formula	symmetry	system	functional	remark	calculated band gap [eV]	measured
GaSb3SeTe5	Pm, #6	with the lattice vectors of InSb3SeTe5	HSE06	doubtful: so small a gap may close between the k-points	0.04	-
InAlN2	P3m1	-	GW (G0W0@PBE)	-	1.45	Al0.5In0.5N (alloy, wurtzite, P63mc): optical gap 2.56 eV (film, sputtered on sapphire, degenerate n-type 10^20-10^21 cm-3, Burstein-Moss shifted)
Pt2Te3	R-3m, #166	+1.2% strain applied along the [0001] axis	PBE	-	0.00	-
Ba2H3NO6	P-62m, #189	-1% strain applied along the [0001] axis	HSE06@PBE	-	4.47	-
alpha-LiAlO2	-	-0.5% strain applied along the [0001] axis	GW (G0W0@PBE)	-	8.96	-
InScO3	P3m1, #156	-	LDA	-	2.23	-
TiPt3SSe7	Pm, #6	+2.4% strain applied along the [010] axis	r2SCAN+D3(BJ)	-	0.00	-
chalcopyrite BeSiN2	I-42d, #122	-	HSE06@PBE	-	4.89	-